First-principles data

amorphous SiO<sub>2</sub> with a surface OH concentration of 4.1 per nm², reaction O-H* + O-Hf(OH)3* → (O)2Hf(OH)2* + H2O (condensation; following O-H* + HfCl4 → O-HfCl3* + HCl and then O-HfCl3* + H2O → O-HfCl2(OH)* + HCl and then O-HfCl2(OH)* + H2O → O-HfCl(OH)2* + HCl and then O-HfCl(OH)2* + H2O → O-Hf(OH)3* + HCl; the grafted Hf is bonded to one O and one OH of the surface), 1.45 nm² surface cell
functional: ωB97M-V//r2SCAN+rVV10
remark: not checked against measurements; may be largely strain; one patch of a glass that a learned potential made
forward reaction barrier, E<sub>a</sub>,fwd: 0.52 eV
reverse reaction barrier relative to the adsorbed product state: 0.58 eV
overall energy barrier including desorption (largest rise from any state to a later one): 0.52 eV